First-principles data

| Formula | Space group | System | Functional | Remark | Result |
|---|---|---|---|---|---|
| monoclinic PdCrSe4 | P2/m | - | HSE06 | - | theoretical band-gap energy 0.0 eV |
| hexagonal HoFe3Cu2 | P6/mmm | - | BEEF-vdW | - | average DOS within approximately ±0.2 eV of the Fermi level 1.719 states/eV per atom; spin polarisation of the electronic states near the Fermi level -77.22 %; highest spin magnetic moment among all atomic sites 3.452 μB |
| C3H6O | P21/c | - | HSE06+D3(BJ) | - | theoretical band-gap energy 5.3 eV |
| monoclinic Ba3SrPd4Te4 | C2 | +1.5% isotropic strain within the (010) plane | TASK | - | theoretical minimum direct band gap 0.527 eV |
| monoclinic In2ZnSiO4 | C2/m | +4.5% isotropic strain within the (001) plane | LDA | - | average DOS within approximately ±0.2 eV of the Fermi level 0.054 states/eV per atom |
| tetragonal Li2MgSnS4 | I-4 | - | LDA | - | cell volume per atom 21 Å³ per atom |
| tetragonal Au2NiSn | P4/nmm | - | HSE06 | doubtful: it relaxed to a cell whose proportions differ from the given one's by over 8% | lowest Γ-point phonon frequency excluding acoustic modes (imaginary reported as negative) 29.49 cm-1 |
| tetragonal WCu2Zn | P4/mmm | - | PET-OMat-S (machine-learned potential) | - | incompressibility 154 GPa |